First-principles data

With r2SCAN+rVV10, we obtain for tetragonal Mn2Ni2Al [I4/mmm, tetragonal] a V/N of 12.2 Å³/atom.

With r2SCAN meta-GGA, we obtain for hexagonal cesium platinide (Cs2Pt) [P6_3/mmc, hexagonal] a magnetic moment per atom of 0.00 Bohr magnetons per atom.

Calculations on Ti2TaNb [Fm-3m] with DFT (PBE) yield a V/N of 17.5 Å³/atom.

Calculations on monoclinic bismuth chromite (BiCrO3) [C2, monoclinic] with PBE+U yield a magnetic moment per atom of 0.50 Bohr magnetons per atom. Measurements on BiCrO3 (C2/c) find a saturation moment per atom of 0.01 μB (in a saturating field, approximate weak net moment of antiferromagnet, below 120 K).